## NbScO4 (No. 12)
DFT (LDA) results
relative energy E_rel (reference: P2/c structure): 26.36 meV per atom